Simulation summary

Ag₆GeSO₈ (I4₁/amd, No. 141), W substituting for Ag (5-fold site), 1-in-12 replacement by r²SCAN+D3(BJ)-ATM (remark: doubtful: the moment doesn't fit the electron count, so bands are partly filled on this k-mesh) => total spin moment ms of the cell 1.148 μB, largest local spin magnetic moment μ_spin 0.394 μB